DFT results

compound  space group  system  functional  remark  result
scandium tantalate  P2₁2₁2, #18  -  r²SCAN  -  cell volume per atom 11.7 Å3/atom
Mn₂Hf₂CSi₂  I4/mmm, #139  spins ferromagnetic  PBEsol  -  DOS near EF (about ±0.4 eV) 0.667 states/eV per atom; spin polarisation in the vicinity of the Fermi level -13.65 %; largest local magnetic moment (spin contribution) 0.730 μB
Zr₂GaB  R3̄m, #166  -1% biaxial strain in the (11-20) plane  r²SCAN  -  cell volume per atom 17.5 Å3/atom
InAl₄N₂As₃  I4̄m2, #119  -  HSE06  -  C33 113.3 GPa; C44 54.85 GPa; isotropic Poisson ratio (VRH) 0.298; theoretical Vickers hardness (Hv, empirical model) 7.060 GPa; longitudinal wave velocity of the polycrystalline aggregate 6.023 km s⁻¹; transverse wave speed cT in a polycrystalline solid 3.230 km s⁻¹
TlPbBr₃  I4/mcm, #140  -  PBEsol  -  directionally averaged hole effective mass (harmonic mean) 0.227 mₑ; ΔE relative to Pnma 63.84 meV/atom
In₂AgSb  Amm2, #38  on the lattice of In2AuSb  OFR2  -  ⟨vF⟩ 8.450 10⁵ m/s
magnesium orthostannate  C2/m, #12  -  TPSS  -  ΔHf -2.32 eV atom⁻¹
CrRh2Te4  C2/m  -  HSE12s  -  largest local magnetic moment (spin contribution) 3.730 μB
Hf₅MoIr₄  P4/mmm, #123  -  MS0  -  ΔHf -0.79 eV atom⁻¹
C₁₈H₄Cl₄As₄S₄  P1̄, #2  -3% uniaxial strain along [001]  HSE12s+SOC  -  calculated VBM–CBM gap 1.40 eV
Ba₂TiNbO₆  P4/mmm, #123  +2.25% shear strain between [100] and [001]  r²SCAN  -  DOS near EF (about ±0.2 eV) 0.213 states/eV per atom; energy relative to the unstrained structure 2.239 meV/atom; τ 2.400 GPa
AlAg  Pmma  -  rSCAN  doubtful  ⟨vF⟩ 9.318 10⁵ m/s